Calculations on CrNiF6 in R-3, no. 148 with DFT (PBE) yield a net magnetic moment μ of 0.0 μ_B/atom.

Calculations on Li2OHI in Pnma, no. 62 with r2SCAN+rVV10 yield a net magnetic moment μ of 0.0 μ_B/atom.

Calculations on TaTl3Te4 in I-43m, no. 217 with DFT (PBE) yield a net magnetic moment μ of 0.0 μ_B/atom.

Calculations on HfSr2GeO6 in I4/m, no. 87 with r2SCANh yield a net magnetic moment μ of 0.0 μ_B/atom.

With r2SCANh, we obtain for Ba3ZnTa2O9 in P-3m1 a net magnetic moment μ of 0.0 μ_B/atom.

Calculations on Al5AgS8 in F-43m, no. 216 with r2SCAN meta-GGA yield a net magnetic moment μ of 0.0 μ_B/atom.

With r2SCAN meta-GGA, we obtain for Rh2BaB2 in I4/mmm, no. 139 a net magnetic moment μ of 0.0 μ_B/atom.

With HSE06 hybrid DFT, we obtain for LiSiB in F-43m, no. 216 a net magnetic moment μ of 0.0 μ_B/atom.